Simulation summary

Formula & Space group & Theory & Result \\
\hline
Li₁₀Ge₅IrO₁₈ & C2, monoclinic & r²SCAN & maximum local magnetic moment 1.00 μB; saturation magnetisation μ_0M_s 0.00 T; Fermi-level spin polarization magnitude 0.0 %; energy advantage of parallel spin alignment over the best alternative arrangement -18.9 meV per magnetic atom \\
Ca(OH)2·H2O & Pm & r2SCAN+rVV10 & ΔHf -1.7 eV atom⁻¹ \\